According to HSE06 on r²SCAN+rVV10 geometries, wurtzite ZnO doped with 4.17% Sr on the cation sites (zero stress, one Zn46Sr2O48 SQS supercell, best unconstrained minimum-energy path found for switching 48 f.u.) has a calculated band gap (at the transition state) of 2.67 eV. At the r2SCAN level, monoclinic ZrO2, space group P21/c, doped with lutetium (6.25% of cation sites) and containing 1.56% compensating oxygen vacancies (on a (001) polar-phase template at -2% epitaxial strain, in its own energetically favored orientation, one Zr30Lu2O63 quasirandom configuration) (remark: not checked against measurements) shows a calculated band gap (counting any defect levels) of 4.01 eV. According to r²SCAN+rVV10, polar orthorhombic (Pca21) ZrO2 with Al on 6.25% of the cation sites and compensating vacancies on 1.56% of the O sites ((111) film at +2% biaxial strain, one quasi-random Zr30Al2O63 cell) (remark: not checked against measurements; the polar phase is strongly distorted) has a calculated band gap (counting any defect levels) of 3.96 eV. According to HSE06 on r²SCAN+rVV10 geometries, GaN in the flat-layer P6_3/mmc-type hexagonal structure (planarity imposed), 12.5% of cation sites occupied by B (no applied stress, one SQS realization with cell contents Ga42B6N48) (remark: this method missed its lab check) has a calculated band gap (counting any defect levels) of 3.25 eV. At the HSE06 on r²SCAN+rVV10 geometries level, Te-doped m-ZrO2 (P21/c), 3.12 cat% Te (no applied stress, one SQS realization with cell contents Zr31TeO64) (remark: not checked against measurements) shows a calculated band gap (counting any defect levels) of 4.27 eV. According to HSE06 on r²SCAN+rVV10 geometries, wurtzite ZnO doped with 33.3% Mg on the cation sites ((0001) film, +3% biaxial strain, Zn32Mg16O48 SQS cell, homogeneous polarization switching via the h-BN-like structure) has a calculated band gap (at the transition state) of 3.50 eV. At the HSE06 on r²SCAN+rVV10 geometries level, polar o-ZrO2 with 9.38% of the cations replaced by Pb and 4.69% of the O sites left vacant as compensation (zero stress, single Zr29Pb3O61 SQS, homogeneous polarization switching via Pbcm, O ions crossing the cation planes) shows a calculated band gap (at the transition state) of 3.86 eV. At the rev-vdW-DF2 with spin-orbit coupling level, a 4-layer stack of WSi2N4 in AbBcBbA BcCaCcB AbBcBbA BcCaCcB stacking (site letters run upward through the stack, cations lowercase and anions uppercase) (remark: not checked against measurements) shows a calculated band gap of 1.88 eV.